Calculated properties

Ti5Al11 in P4mm, neutral Ti vacancy (site 4 of 5), 32-atom cell, Ti-rich
functional: r2SCAN
formation energy: 2.01 eV